At the HSE06 on r2SCAN geometries level, an H atom (neighbours Ga at 1.55 Å (which has 4 O), Zn at 2.11 Å (4 O); nearest O at 2.31 and 2.49 Å) at interstitial H (charge -1; as H on metal; nearest metals Ga at 1.5 Å, Zn at 2.1 Å, Ga at 2.7 Å, Zn at 2.9 Å and Ga at 3.1 Å) in amorphous Ga-Zn-O with Ga:Zn = 1:1 (remark: such values missed their lab check, which had only other elements; a learned potential made the glass; usually not the lowest form at this charge) shows a ²H quadrupolar coupling constant (C_Q) of 0.086 MHz and a η_Q of 0.05.
At the LAK on r2SCAN geometries level, an H atom (of a hydroxyl; nearest O at 0.977 and 1.84 Å; its O has Zn at 1.94 Å (which has 5 O), In at 2.13 Å (4 O)) at interstitial H (charge -1; as a hydroxyl; nearest metals Zn at 2.3 Å, Zn at 2.4 Å, Ga at 2.6 Å, In at 2.6 Å and In at 3.0 Å) in amorphous mixed oxide of indium, gallium and zinc in the atomic proportions 1:3:2 (remark: such values missed their lab check, which had only other elements; a learned potential made the glass; metals trap two of the electrons, and in HSE06 such forms are almost never as stable as charge +1) shows a ²H quadrupolar coupling constant (C_Q) of 0.249 MHz and a η_Q of 0.07.
At the LAK on r2SCAN geometries level, an H atom (neighbours Ga at 1.63 Å (which has 3 O), In at 1.95 Å (4 O); nearest O at 2.55 and 2.70 Å; H at 2.15 Å) at an O vacancy holding two H (charge 0; as two H on metals; the missing O was bonded to 2 In and 2 Ga; nearest metals Ga at 2.0 Å, Ga at 2.0 Å, In at 2.6 Å, In at 2.6 Å and Ga at 3.5 Å) in amorphous In-Ga-O with In:Ga = 2:1 (remark: such values missed their lab check, which had only other elements; a learned potential made the glass) shows a ²H quadrupolar coupling constant (C_Q) of 0.075 MHz and a η_Q of 0.28.
At the LAK on r2SCAN geometries level, an H atom (neighbours Ga at 1.55 Å (which has 3 O); nearest O at 2.49 and 2.55 Å) at an O vacancy holding one H (charge +1; as H on metal; the missing O was bonded to 1 In and 2 Ga; nearest metals Ga at 1.7 Å, In at 2.2 Å, Ga at 2.8 Å, Ga at 3.0 Å and Ga at 3.3 Å) in amorphous In-Ga-O with In:Ga = 1:5 (remark: such values missed their lab check, which had only other elements; a learned potential made the glass; includes a lasting rearrangement of the glass) shows a ²H quadrupolar coupling constant (C_Q) of 0.079 MHz and a η_Q of 0.08.
At the DFT-r2SCAN level, an H atom (neighbours In at 1.74 Å (which has 4 O), Zn at 2.19 Å (4 O); nearest O at 2.75 and 2.76 Å) at interstitial H (charge -1; as H on metal; nearest metals In at 1.7 Å, Zn at 2.2 Å, Ga at 3.0 Å, In at 3.1 Å and In at 3.5 Å) in amorphous In-Ga-Zn oxide (In:Ga:Zn = 10:1:1) (remark: such values missed their lab check, which had only other elements; a learned potential made the glass; usually not the lowest form at this charge; includes a lasting rearrangement of the glass) shows a ²H quadrupolar coupling constant (C_Q) of 0.063 MHz and a η_Q of 0.04.
At the DFT-r2SCAN level, an H atom (neighbours In at 1.85 Å (which has 4 O), Ga at 2.07 Å (4 O); nearest O at 2.63 and 2.65 Å) at an O vacancy holding one H (charge +1; as H on metal; the missing O was bonded to 2 In and 2 Ga; nearest metals Ga at 2.1 Å, In at 2.2 Å, Ga at 2.4 Å, In at 2.9 Å and In at 3.4 Å) in amorphous In-Ga-O with In:Ga = 1:1 (remark: such values missed their lab check, which had only other elements; a learned potential made the glass; the structure isn't a minimum in HSE06) shows a ²H quadrupolar coupling constant (C_Q) of 0.044 MHz and a η_Q of 0.26.
According to HSE06 on r2SCAN geometries, an H atom (neighbours In at 2.01 Å (which has 3 O), In at 2.04 Å (5 O); nearest O at 2.52 and 2.62 Å) at an O vacancy holding one H (charge -1; as H on metal; the missing O was bonded to 4 In; nearest metals In at 1.7 Å, In at 2.4 Å, In at 2.5 Å, In at 2.5 Å and Zn at 2.8 Å) in amorphous In-Zn-O with In:Zn = 2:1 (remark: such values missed their lab check, which had only other elements; a learned potential made the glass; it may ionize in a larger cell; metals trap two of the electrons, and in HSE06 such forms are almost never as stable as charge +1; includes a lasting rearrangement of the glass) has a ²H quadrupolar coupling constant (C_Q) of 0.033 MHz and a η_Q of 0.30.
At the HSE06 on r2SCAN geometries level, an H atom (of a hydroxyl; nearest O at 1.008 and 1.56 Å; its O has Zn at 1.99 Å (which has 4 O), Zn at 2.00 Å (5 O), Zn at 2.07 Å (5 O)) at interstitial H (charge +1; as a hydroxyl; nearest metals Zn at 2.4 Å, Zn at 2.5 Å, Zn at 2.5 Å, Zn at 2.6 Å and Zn at 2.8 Å) in amorphous Ga-Zn-O with Ga:Zn = 1:5 (remark: such values missed their lab check, which had only other elements; a learned potential made the glass; includes a lasting rearrangement of the glass) shows a ²H quadrupolar coupling constant (C_Q) of 0.170 MHz and a η_Q of 0.04.
At the HSE06 on r2SCAN geometries level, an H atom (of a hydroxyl; nearest O at 0.985 and 2.55 Å; its O has Zn at 1.99 Å (which has 4 O), Zn at 2.02 Å (5 O), Zn at 2.08 Å (4 O)) at interstitial H (charge -1; as a hydroxyl; nearest metals In at 2.2 Å, Zn at 2.3 Å, Zn at 2.3 Å, Zn at 2.5 Å and Zn at 2.8 Å) in amorphous In-Zn-O with In:Zn = 1:1 (remark: such values missed their lab check, which had only other elements; a learned potential made the glass; it may ionize in a larger cell; metals trap two of the electrons, and in HSE06 such forms are almost never as stable as charge +1) shows a ²H quadrupolar coupling constant (C_Q) of 0.248 MHz and a η_Q of 0.02.
At the DFT-r2SCAN level, an H atom (neighbours Ga at 1.52 Å (which has 3 O); nearest O at 2.58 and 2.83 Å; H at 2.05 Å) at an O vacancy holding two H (charge 0; as two H on metals; the missing O was bonded to 3 Ga; nearest metals Ga at 1.8 Å, Ga at 2.1 Å, Ga at 2.2 Å, Zn at 3.4 Å and Ga at 3.5 Å) in amorphous Ga-Zn oxide (Ga:Zn = 2:1) (remark: such values missed their lab check, which had only other elements; a learned potential made the glass) shows a ²H quadrupolar coupling constant (C_Q) of 0.085 MHz and a η_Q of 0.04.
According to DFT-r2SCAN, an H atom (neighbours Ga at 1.76 Å (which has 4 O), Zn at 1.84 Å (2 O), Ga at 1.92 Å (4 O); nearest O at 2.36 and 2.42 Å) at an O vacancy holding one H (charge -1; as H on metal; the missing O was bonded to 1 In, 2 Ga and 1 Zn; nearest metals Zn at 1.6 Å, Ga at 2.0 Å, Ga at 2.1 Å, In at 2.5 Å and Ga at 2.9 Å) in amorphous mixed oxide of indium, gallium and zinc in the atomic proportions 2:3:1 (remark: such values missed their lab check, which had only other elements; a learned potential made the glass; it may ionize in a larger cell; metals trap two of the electrons, and in HSE06 such forms are almost never as stable as charge +1) has a ²H quadrupolar coupling constant (C_Q) of -0.040 MHz and a η_Q of 0.29.
At the DFT-r2SCAN level, an H atom (neighbours In at 1.89 Å (which has 5 O), In at 2.08 Å (4 O); nearest O at 2.67 and 2.73 Å) at an O vacancy holding one H (charge +1; as H on metal; the missing O was bonded to 3 In; nearest metals In at 2.1 Å, In at 2.2 Å, In at 2.6 Å, Ga at 2.7 Å and Ga at 3.2 Å) in amorphous mixed oxide of indium, gallium and zinc in the atomic proportions 2:1:3 (remark: such values missed their lab check, which had only other elements; a learned potential made the glass) shows a ²H quadrupolar coupling constant (C_Q) of 0.047 MHz and a η_Q of 0.23.